First-principles data

rev-vdW-DF2 gives CH3CH2CH2CH3 adsorbed on Si-terminated C49-TiSi2(021) (axes a < c < b) a carbon–carbon bond length in the adsorbate of 1.53 angstrom.
DFT-r2SCAN gives a near-interfacial regular In-O bond in model 2 of the amorphous SiO2/InGaZnO4 stack, both layers being amorphous (0.4 Å into the amorphous SiO2 from interface 1, total charge 0, reaction: In-O + HF → In-F + H-O) (remark: one path at one site in one model; the bonds that change differ from those named; the end is hardly a minimum; not checked against measurements) a back-reaction barrier, Eb,rev of 0.00 eV and a reaction energy ΔEr (EFS − EIS) of 1.23 eV.
ωB97M-V//ωB97X-D3(BJ) predicts that the gas-phase dissociative electron attachment e⁻ + Nb(NtBu)F → NbF + NtBu⁻ (remark: not checked against measurements) has a thermochemical threshold Eth(0 K) of 4.94 eV.
HSE06 on r²SCAN+rVV10 geometries predicts that B in place of Al at the 180° domain wall on (21-30) in wurtzite AlN (an IDB* with a kink every 2½ cells, whose step moves those kinks, at +2% biaxial strain across the polar axis, charge 0, one defect per 82 Å² of wall) (remark: not checked against measurements) has a barrier to the wall stepping through the defect in the more favorable direction of 0.648 eV, an Ea for the wall step through the defect, harder direction of 0.652 eV, a highest overall energy barrier for domain-wall motion past the defect in the easier direction of 0.973 eV, a highest overall energy barrier for domain-wall motion past the defect in the harder direction of 0.974 eV and an Eb of the pristine domain wall (same wall area) of 0.824 eV.